DFT results

Formula & Symmetry & Case & Method & Remark & Result \\
\hline
amorphous ternary oxide containing indium and zinc in a mole ratio of 1 to 5 & - & O atom (neighbours Zn at 1.90 Å (which has 4 O), Zn at 2.00 Å (4 O), Zn at 2.00 Å (3 O), In at 2.37 Å (6 O); 3.14 Å from the defect) at interstitial H (charge -1; as H on metal; nearest metals Zn at 1.7 Å, Zn at 1.9 Å, Zn at 2.3 Å, Zn at 2.6 Å and Zn at 3.1 Å) & HSE06 ΔSCF on r²SCAN geometries & not checked against measurements; a learned potential made the glass; usually not the lowest form at this charge; without the cell's charged background, about 0.2 eV higher per unit of positive charge & O 1s core-level binding energy shift relative to the O average in the defect-free film 0.13 eV \\
single gas-phase pair of neutral Ar atoms & - & energies in the center-of-mass system, collision at zero impact parameter, lowest state found & scalar-relativistic PBE0 & the same calculation in r2SCAN missed its lab check on noble gases' repulsion below 80 eV & minimum approach distance at an energy of 1000 eV 0.4554 Å; minimum approach distance at an energy of 3000 eV 0.2934 Å \\
bare (110)-oriented tantalum surface & - & O atom (in OH; bonded to H, and to 3 Ta of the surface) of reacted acetic acid (split into C2H3O (on Ta) and OH (on Ta)), coverage = 0.81/nm2 & r²SCAN ΔSCF on r²SCAN+rVV10 geometries & not checked against measurements; other products may be lower & O 1s BE shift (adsorbate-free surface WF added, ref. O bound to H and C in AcOH gas) -2.48 eV; initial-state part of the O 1s shift (relative to O bonded to H and C in gaseous AcOH, after adding the adsorbate-free surface's work function) 1.31 eV; final-state (screening) part of the O 1s shift (relative to O bonded to H and C in gaseous AcOH, after adding the adsorbate-free surface's work function) -3.79 eV \\
Al single atom on suspended monolayer h-BN with a single V_N defect & - & - & RPBE on r²SCAN+rVV10 geometries & the same calculation in r2SCAN+rVV10 missed its lab check & E$_b$ at the lowest-energy site, relative to the free atom (positive = bound) 1.92 eV; energy of the transition state for crossing the sheet, with the free atom as zero 0.76 eV; energy at the most stable site relative to an adatom on the pristine sheet -1.96 eV; transition-state energy of through-layer migration, adatom on the pristine layer as reference 0.72 eV \\
gas-phase reaction InH2(NCO) → InH + HNCO & - & - & ωB97M-V//PBE0-D3(BJ) in PySCF & not checked against measurements & enthalpy of reaction at 298 K 77.8 kJ/mol \\
C49-titanium disilicide & - & r2SCAN-relaxed structure, a < c < b & LAK + Boltzmann transport with a constant mean free path & the same calculation in r2SCAN missed its lab check; a component's sign depends on the scattering that is assumed; so anisotropic that a polycrystal's value can lie far from the mean & low-field Hall coefficient R$_0$ for H ∥ a at T = 295 K -8.36 ×10⁻¹⁰ m³/C; ordinary R$_H$ at 295 K (H ∥ b, low-field limit, negative if electron-like) 0.441 ×10⁻¹⁰ m³/C; ordinary weak-field Hall coefficient at 295 K with the field along the c axis (negative for electron-like carriers) -2.01 ×10⁻¹⁰ m³/C; direction-averaged ordinary low-field Hall coefficient R$_H$ at 295 K (negative for electrons) -3.31 ×10⁻¹⁰ m³/C \\
rutile TiO2 with 2 Sc for Ti and 2 Cl for O in 8 formula units & - & lowest arrangement found, stress-free, space group Imma & DD-PBE0 on r²SCAN+rVV10 geometries & not checked against measurements & calculated band gap E$_g$ 3.53 eV \\
amorphous SiO$_2$ with 4.1×10¹⁴ OH/cm² & - & reaction O-H* + Ru(dmbd)(CO)3 → O-Ru(CO)3(dmbd·H)* (Ru(dmbd)(CO)3 = tricarbonyl(2,3-dimethylbutadiene)ruthenium) at a full inhibitor layer of butylphosphonic acid (bound by BuPO3H2 + OH* → PC4H10O3* + H2O; 3.4 per nm²), less one molecule per cell,, A = 1.45 nm² per cell & optB88-vdW//r²SCAN+rVV10 & not checked against measurements; one patch of a glass that a learned potential made; the slab has a lower form & E(adsorbed products) − E(separated reactants) -0.08 eV \\
gas-phase dissociation SbH2(SiMe3) → SbH2 + SiMe3 & - & - & CCSD(T)//ωB97X-D3(BJ) & not checked against measurements & bond dissociation energy at 0 K 2.58 eV \\
gas-phase reaction SeH(SiH$_3$)⁻ → Se(SiH$_3$) + H⁻ & - & - & ωB97M-V//ωB97X-D3(BJ) & not checked against measurements; the ion is at best metastable & reaction energy for dissociation at 0 K 2.16 eV \\
the gas-phase reaction [B(vinyl)3]2 → 2 B(vinyl)3 & - & - & r²SCAN-D4//PBE0-D3(BJ) & not checked against measurements; the dimer is a loose pair & heat of dissociation at 298 K 16.9 kJ/mol \\
N dangling bond (backed by three Al) with S in place of the N near the interface of Al2O3 on Al0.25Ga0.75N(0001) & - & distance from interface 2 1.3 Å, within Al$_{0.25}$Ga$_{0.75}$N, (000$\bar{1}$) N-face in contact with Al$_2$O$_3$ & HSE06 & one site in one model & total spin magnetisation in charge state 0 0.00 μB; shortest bond length of the S atom, to Al, charge state 0 2.231 Å; IAO charge of the S atom, charge state 0 -0.32 e \\
gaseous Cu(OH)(Me-amd)⁺ & - & triplet, cation of: (N,N'-dimethylacetamidinato)(hydroxo)copper & B2GP-PLYP-D3(BJ)//ωB97X-D3(BJ) & the singlet is spin-contaminated, so the true gap is probably about twice this; a ground state's spin is unsure & singlet energy relative to the triplet (without ZPE) 0.10 eV \\
single hydrogen atom at an oxygen vacancy site in a-InGaZnO$_4$ & - & total charge -1, r(H–In) = 1.84 Å, r(H–Zn) = 2.13 Å, r(H···O) = 2.65 Å to the nearest O & r2SCAN & a learned potential made the glass; this method's wavenumbers just missed their lab check & top harmonic frequency among the H vibrations 1299 cm^-1; Bader charge of H -0.47 e \\
gaseous LaCl2Br & - & name: bromodichlorolanthanum & ωB97M-V//ωB97X-D3(BJ) & - & La 5d component of the MO hosting the attached electron after geometry relaxation of the anion 50 %; La 6s component of the MO hosting the attached electron after geometry relaxation of the anion 41 %; residual weight of the relaxed anion's extra-electron orbital after projecting out the occupied free-atom shells 10 %; r$_{rms}$ (added-electron orbital, anion at its optimized geometry) 2.3 Å \\
wurtzite AlN & P63mc & C on N's site, net spin 0 μB at charge +5 and 1 μB at charge +4, in a metastable form at charge +4 & DD-r²SCAN & it has rearranged away from the named sites; an unsure charge correction; such values missed their lab check & photoluminescence linewidth at 0 K for recombination of a conduction-band electron with the defect in charge state +5 0.49 eV \\